{"compound": "4H-SiC", "system": "point defect Re_C, on the 2a site with 4 Si neighbours at a mean 1.89 Å", "method": "HSE06", "remark": "spin-orbit coupling matters here, and is left out; less sure for a partly filled d or f shell; the host's gap may be too narrow", "(+/0) CTL above the VBM [eV]": 1.77, "(+/0) CTL below the CBM [eV]": 1.37, "(0/-) CTL above the VBM [eV]": 2.39, "(0/-) CTL below the CBM [eV]": 0.75}
{"compound": "monoclinic HfO2", "space_group": "P21/c", "system": "interstitial Ru, net spin 1 μB at charge +3 and 2 μB at charge +2", "method": "DD-r2SCAN", "remark": "the spin is unsure", "(3+/2+) CTL above the VBM [eV]": 2.12, "(3+/2+) CTL below the CBM [eV]": 4.46}
{"compound": "hexagonal GaN", "system": "v_N–Ge_Ga pair, in its lowest form at each charge", "method": "HSE06", "remark": "the pair may not be bound; its two charges lie on unlike sites or axes; not checked against measurements", "(2+/+) CTL above the VBM [eV]": 2.20, "dε(+2/+1)/dP, referenced to the VBM [meV/GPa]": -13, "pressure dependence of the (+2/+1) level depth below E_C, d(E_C − E_T)/dP [meV/GPa]": 51}
{"compound": "BN", "space_group": "F-43m", "system": "Y on B's site", "method": "HSE06", "remark": "not converged with the cell's size; the host's gap may be too narrow", "(+/0) CTL above the VBM [eV]": 0.29, "(+/0) CTL below the CBM [eV]": 5.50}
{"compound": "Rh replacing one Pd atom in isolated 1L pentagonal PdS2", "method": "HSE06", "remark": "such values missed their lab check", "(0/-) CTL above the VBM [eV]": 1.68, "(0/-) CTL below the CBM [eV]": 0.51, "ε(0/-1) − E_vac [eV]": -4.52}
{"compound": "theta-Al2O3", "space_group": "C2/m, monoclinic", "system": "point defect Hf_Al, in its lowest form at each charge", "method": "DD-r2SCAN", "remark": "not checked against measurements", "(+/0) CTL above the VBM [eV]": 6.88, "dε(+1/0)/dP, referenced to the VBM [meV/GPa]": 5, "pressure dependence of the (+1/0) level depth below E_C, d(E_C − E_T)/dP [meV/GPa]": 40}
{"compound": "diamond cubic Si", "space_group": "Fd-3m, cubic", "system": "Se_Si–As_Si pair, net spin 0 μB at charge +1 and 1 μB at charge 0", "method": "DD-r2SCAN", "(+/0) CTL above the VBM [eV]": 0.93, "(+/0) CTL below the CBM [eV]": 0.22}
{"compound": "Pd on S's site in free-standing monolayer 1T-SnS2", "method": "r2SCAN+rVV10", "remark": "the same atoms are lower as another defect; such values missed their lab check", "(2+/+) CTL above the VBM [eV]": -0.08, "(2+/+) CTL below the CBM [eV]": 2.04, "ε(+2/+1) − E_vac [eV]": -7.20}
{"compound": "Cr_ad on free-standing ML 2H-MoSe2", "method": "rev-vdW-DF2", "remark": "such values missed their lab check", "(+/0) CTL above the VBM [eV]": 0.75, "(+/0) CTL below the CBM [eV]": 0.74, "ε(+1/0) − E_vac [eV]": -4.78}
{"compound": "β-Si3N4", "space_group": "P63/m", "system": "Mn on Si's site, net spin 4 μB at charge -1 and 5 μB at charge -2", "method": "DD-r2SCAN", "(-/2-) CTL above the VBM [eV]": 3.23, "(-/2-) CTL below the CBM [eV]": 3.72}
{"compound": "2H-MoS2", "space_group": "P63/mmc", "system": "Ge on S's site", "method": "G0W0@r2SCAN + r2SCAN+rVV10 relaxation energies", "remark": "not converged with the cell's size; not checked against measurements", "(-/2-) CTL above the VBM [eV]": 1.06}
{"compound": "C", "space_group": "Fd-3m, cubic", "system": "v_C–N_C pair, in its lowest form at each charge", "method": "DD-r2SCAN", "(0/-) CTL above the VBM [eV]": 2.80, "dε(0/-1)/dP, referenced to the VBM [meV/GPa]": -2, "pressure dependence of the (0/-1) level depth below E_C, d(E_C − E_T)/dP [meV/GPa]": 7}
{"compound": "a vacancy of W beside O on Se's site in free-standing monolayer 2H-WSe2", "method": "dielectric-dependent range-separated hybrid r2SCAN", "remark": "such values missed their lab check", "(-/2-) CTL above the VBM [eV]": 2.29, "(-/2-) CTL below the CBM [eV]": 0.29, "ε(-1/-2) − E_vac [eV]": -3.48}
{"compound": "monoclinic Ga2O3", "system": "point defect Fe_Ga, in its lowest form at each charge", "method": "DD-r2SCAN", "remark": "the spin is unsure; not checked against measurements", "(+/0) CTL above the VBM [eV]": 0.96, "dε(+1/0)/dP, referenced to the VBM [meV/GPa]": 17, "pressure dependence of the (+1/0) level depth below E_C, d(E_C − E_T)/dP [meV/GPa]": 28}
{"compound": "ordered Hf0.5Zr0.5O2", "space_group": "Pc, monoclinic", "system": "point defect Au_Hf, an ordered alloy, in its lowest form at each charge", "method": "HSE06", "remark": "not checked against measurements", "(0/-) CTL above the VBM [eV]": 1.48, "dε(0/-1)/dP, referenced to the VBM [meV/GPa]": -2, "pressure dependence of the (0/-1) level depth below E_C, d(E_C − E_T)/dP [meV/GPa]": 13}
{"compound": "wurtzite AlN", "space_group": "P63mc", "system": "interstitial W", "method": "HSE06", "remark": "a lower state may be missing; the guest may have taken a host atom's site; spin-orbit coupling matters here, and is left out; less sure for a partly filled d or f shell; an unsure finite-size correction; the host's gap may be too narrow; this method missed its lab check", "(5+/4+) CTL above the VBM [eV]": 0.42, "(5+/4+) CTL below the CBM [eV]": 5.18}
{"compound": "Se on Sn's site in free-standing monolayer SnSe (puckered)", "method": "HSE06", "remark": "the same atoms are lower as another defect; an unsure charge correction; such values missed their lab check", "(0/2-) CTL above the VBM [eV]": 0.59, "(0/2-) CTL below the CBM [eV]": 1.01, "ε(0/-2) − E_vac [eV]": -4.18}
{"compound": "vacancy of Se in unsupported monolayer GeSe in the puckered phase", "method": "HSE06", "remark": "an unsure charge correction; such values missed their lab check", "(2+/+) CTL above the VBM [eV]": -0.30, "(2+/+) CTL below the CBM [eV]": 2.21, "ε(+2/+1) − E_vac [eV]": -5.42, "(-/2-) CTL above the VBM [eV]": 1.52, "(-/2-) CTL below the CBM [eV]": 0.38, "ε(-1/-2) − E_vac [eV]": -3.59}
{"compound": "Ti_ad on the Se-terminated surface of free-standing monolayer MoSSe (Janus 2H)", "method": "r2SCAN+rVV10 + spin-orbit coupling", "remark": "such values missed their lab check", "(2+/+) CTL above the VBM [eV]": -0.18, "(2+/+) CTL below the CBM [eV]": 1.77, "ε(+2/+1) − E_vac [eV]": -5.99}
{"compound": "polar orthorhombic ZrO2", "system": "point defect Cu_Zr", "method": "r2SCAN with HSE06 band edges", "remark": "less sure for a partly filled d or f shell; the host's gap may be too narrow; this method missed its lab check", "(2-/3-) CTL above the VBM [eV]": 3.71, "(2-/3-) CTL below the CBM [eV]": 1.79}
{"compound": "IGZO", "space_group": "No. 10", "system": "Tc-on-Ga substitution, cation-ordered structure, total magnetic moment 3 μB for q = +1 and 4 μB for q = 0", "method": "DD-r2SCAN", "(+/0) CTL above the VBM [eV]": 3.10, "(+/0) CTL below the CBM [eV]": 0.98}
{"compound": "zincblende Si0.5Ge0.5", "system": "point defect Ge_i, an ordered alloy, in its lowest form at each charge", "method": "HSE06", "remark": "the same atoms are lower as another defect; not checked against measurements", "(2+/0) CTL above the VBM [eV]": 0.47, "dε(+2/0)/dP, referenced to the VBM [meV/GPa]": -7, "pressure dependence of the (+2/0) level depth below E_C, d(E_C − E_T)/dP [meV/GPa]": -10}
{"compound": "A-type La2O3", "system": "point defect Pb_La", "method": "r2SCAN with HSE06 band edges", "remark": "spin-orbit coupling matters here, and is left out; r2SCAN misplaces the host's 4f levels; the host's gap may be too narrow; this method missed its lab check", "(+/-) CTL above the VBM [eV]": 1.75, "(+/-) CTL below the CBM [eV]": 3.54}
{"compound": "ferroelectric LiNbO3", "space_group": "R3c, rhombohedral", "system": "point defect In_Nb", "method": "r2SCAN with HSE06 band edges + a polaron self-interaction correction", "remark": "the host's gap is unsure; the carriers probably lie mostly on the host's atoms", "(2+/-) CTL above the VBM [eV]": 1.17, "(2+/-) CTL below the CBM [eV]": 3.86, "(-/2-) CTL above the VBM [eV]": 1.38, "(-/2-) CTL below the CBM [eV]": 3.65}
{"compound": "zincblende GaAs", "space_group": "F-43m, cubic", "system": "point defect Ti_Ga, in its lowest form at each charge", "method": "r²SCAN", "remark": "one charge would lose its carrier to a band", "(0/-) CTL above the VBM [eV]": 0.99, "dε(0/-1)/dP, referenced to the VBM [meV/GPa]": 8, "pressure dependence of the (0/-1) level depth below E_C, d(E_C − E_T)/dP [meV/GPa]": 103, "measured": "GaAs (F-43m): defect level above the valence band = 1.29 eV (for Ti, acceptor (-/0), substitutional on cation site)"}
{"compound": "GaAl7N8", "space_group": "Cm", "system": "interstitial C, an ordered alloy", "method": "r2SCAN with HSE06 band edges", "remark": "a lower state may be missing; the host's gap may be too narrow", "(2+/+) CTL above the VBM [eV]": 1.89, "(2+/+) CTL below the CBM [eV]": 3.34, "(+/0) CTL above the VBM [eV]": 2.97, "(+/0) CTL below the CBM [eV]": 2.26, "(0/-) CTL above the VBM [eV]": 3.55, "(0/-) CTL below the CBM [eV]": 1.68}
{"compound": "quartz (SiO2)", "space_group": "P3221, trigonal", "system": "v_O–As_Si pair, net spin 1 μB at charge +2 and 0 μB at charge +1, in a metastable form at charge +2", "method": "r²SCAN", "remark": "one charge would lose its carrier to a band; this method missed its lab check", "(2+/+) CTL above the VBM [eV]": -0.35, "(2+/+) CTL below the CBM [eV]": 6.95}
{"compound": "B-Nb2O5", "system": "point defect Mo_i", "method": "r2SCAN with HSE06 band edges", "remark": "a lower state may be missing; less sure for a partly filled d or f shell; the host's gap is unsure", "(+/0) CTL above the VBM [eV]": 3.35, "(+/0) CTL below the CBM [eV]": 0.71}
{"compound": "α-CaF2", "system": "point defect O_i", "method": "G0W0@r2SCAN + r2SCAN relaxation energies", "remark": "a lower state may be missing; the guest may have taken a host atom's site; the host's gap may be too narrow; not converged with the cell's size; not checked against measurements", "(-/2-) CTL above the VBM [eV]": 6.70}
{"compound": "adjacent Se vacancies in the same plane of free-standing monolayer 1T-PtSe2", "method": "r2SCAN+rVV10", "remark": "such values missed their lab check", "(-/2-) CTL above the VBM [eV]": 2.17, "(-/2-) CTL below the CBM [eV]": -0.60, "ε(-1/-2) − E_vac [eV]": -3.78}
{"compound": "N_O in amorphous In-Ga-Zn-O (In:Ga:Zn = 1:3:2)", "system": "at an O site originally bonded to Ga at 1.85 Å, Ga at 1.87 Å, Ga at 1.89 Å", "method": "HSE06", "remark": "a learned potential made the glass; not checked against measurements, and a related check on crystals missed; one site in one model", "(+/-) CTL above the VBM [eV]": 1.34}
{"compound": "cuprite Cu2O", "system": "point defect Si_O", "method": "G0W0@r2SCAN + r2SCAN relaxation energies", "remark": "spin-orbit coupling matters here, and is left out; a charge may not be stable; not converged with the cell's size; not checked against measurements", "(2+/+) CTL above the VBM [eV]": -0.28}